Calculated properties

We ran HISS on an O vacancy with 2 La in place of Hf and Zr beside it near the interface of orthorhombic Hf0.5Zr0.5O2(100) on amorphous SiO2 (0.3 Å into the orthorhombic Hf0.5Zr0.5O2 from interface 1) (remark: one site in one model; the same calculation in HSE06 missed its lab check) and found that its E(0/-2) − E$_v$, orthorhombic Hf$_{0.5}$Zr$_{0.5}$O$_2$ is 5.63 eV.